{"compound": "gaseous GeCp(OH)", "system": "name: (cyclopentadienyl)(hydroxo)germanium", "method": "G0W0@ωB97X-D3(BJ)//ωB97X-D3(BJ)", "ionisation energy of occupied level 7, counted from the highest, degenerate levels grouped [eV]": 13.6, "ionisation energy of occupied level 8, counted from the highest, degenerate levels grouped [eV]": 14.7, "ionisation energy of occupied level 9, counted from the highest, degenerate levels grouped [eV]": 17.3, "ionisation energy of occupied level 10, counted from the highest, degenerate levels grouped [eV]": 18.0}
{"compound": "gaseous HfCl3(dmp)", "system": "name: trichloro(3-dimethylaminopropyl)hafnium", "method": "G0W0@ωB97X-D3(BJ)//ωB97X-D3(BJ)", "remark": "not checked against measurements", "ionisation energy of occupied level 7, counted from the highest, degenerate levels grouped [eV]": 12.4, "ionisation energy of occupied level 8, counted from the highest, degenerate levels grouped [eV]": 12.6, "ionisation energy of occupied level 9, counted from the highest, degenerate levels grouped [eV]": 12.7, "ionisation energy of occupied level 10, counted from the highest, degenerate levels grouped [eV]": 13.2, "ionisation energy of occupied level 11, counted from the highest, degenerate levels grouped [eV]": 13.5, "ionisation energy of occupied level 12, counted from the highest, degenerate levels grouped [eV]": 13.8}
{"compound": "gaseous PCl2(OiPr)", "system": "name: dichloro(isopropoxy)phosphine", "method": "G0W0@ωB97X-D3(BJ)//ωB97X-D3(BJ)", "ionisation energy of occupied level 7, counted from the highest, degenerate levels grouped [eV]": 13.0, "ionisation energy of occupied level 8, counted from the highest, degenerate levels grouped [eV]": 13.4, "ionisation energy of occupied level 9, counted from the highest, degenerate levels grouped [eV]": 14.3, "ionisation energy of occupied level 10, counted from the highest, degenerate levels grouped [eV]": 14.5, "ionisation energy of occupied level 11, counted from the highest, degenerate levels grouped [eV]": 14.6, "ionisation energy of occupied level 12, counted from the highest, degenerate levels grouped [eV]": 15.9}
{"compound": "gaseous TaCl2(NH2)", "system": "name: amidodichlorotantalum", "method": "G0W0@ωB97X-D3(BJ)//ωB97X-D3(BJ)", "remark": "not checked against measurements; a ground state's spin is unsure; spin-contaminated", "ionisation energy of occupied level 7, counted from the highest, degenerate levels grouped [eV]": 17.3, "ionisation energy of occupied level 8, counted from the highest, degenerate levels grouped [eV]": 24.7, "ionisation energy of occupied level 9, counted from the highest, degenerate levels grouped [eV]": 26.7}